Calculated properties

the step from cyclo[C(CHCH3)CCHCHCH]* and O* (initial state) to cyclo[C(CHCH2)CCHCHCH]* and OH* (final state) on the Ru(10-15) facet was studied in harmonic transition-state theory on r²SCAN+rVV10//rev-vdW-DF2 (remark: the same calculation in rev-vdW-DF2 missed its lab check on barriers), where its log10 of the forward rate constant in s⁻¹ (200 °C, per site at unit coverages) equals 4.1, its log10 of the forward rate constant in s⁻¹ (300 °C, per site at unit coverages) equals 5.5, its log10 of the forward rate constant in s⁻¹ (400 °C, per site at unit coverages) equals 6.5 and its log10 of the backward rate constant in s⁻¹ (300 °C, per site at unit coverages) equals 2.7.
Within harmonic transition-state theory on RPBE//rev-vdW-DF2, the reaction CH3C(O)O* + O* → CH2C(O)O* + OH* on Mo(110) is found to have a log10 of the forward rate constant in s⁻¹ (200 °C, per site at unit coverages) of -2.0, a log10 of the forward rate constant in s⁻¹ (300 °C, per site at unit coverages) of 0.6, a log10 of the forward rate constant in s⁻¹ (400 °C, per site at unit coverages) of 2.4 and a log10 of the backward rate constant in s⁻¹ (300 °C, per site at unit coverages) of 9.6.
Within harmonic transition-state theory on r²SCAN+rVV10//rev-vdW-DF2, the loss of one H atom from adsorbed CH3CHC(O)CHCHC to the Rh(211) surface, leaving CH2CHC(O)CHCHC* and H* (remark: the same calculation in rev-vdW-DF2 missed its lab check on barriers; the slab's lower magnetic state isn't used) is found to have a log10 of the forward rate constant in s⁻¹ (200 °C) of 10.8, a log10 of the forward rate constant in s⁻¹ (300 °C) of 11.1, a log10 of the forward rate constant in s⁻¹ (400 °C) of 11.3 and a log10 of the backward rate constant in s⁻¹ (300 °C, per site at unit coverages) of 6.7.